DFT results

compound	space group	functional	result
orthorhombic Ca<sub>2</sub>Ru<sub>2</sub>Rh<sub>3</sub>B<sub>4</sub>	Fmmm, No. 69	DFT (r2SCAN)	single-crystal elastic constant C11 302 GPa; single-crystal elastic constant C12 101 GPa; single-crystal elastic constant C13 80.4 GPa; single-crystal elastic constant C22 236 GPa; single-crystal elastic constant C23 114 GPa; single-crystal elastic constant C33 354 GPa
GdRu2	P63/mmc	DFT (r2SCAN)	imaginary part of the interband dielectric function at 3 eV 20; imaginary part of the interband dielectric function at 5 eV 8.7
rhombohedral Ca<sub>2</sub>ZnFeO<sub>6</sub>	R-3, No. 148	hybrid DFT (HSE06)	magnitude of the largest Fe magnetic moment within atomic spheres 3.00 Bohr magnetons; magnitude of the largest O magnetic moment within atomic spheres 0.19 Bohr magnetons; magnitude of the largest Zn magnetic moment within atomic spheres 0.11 Bohr magnetons
monoclinic SrCa<sub>3</sub>Zn	Cm, No. 8	DFT (r2SCAN)	net spin moment 0.02 μ_B/atom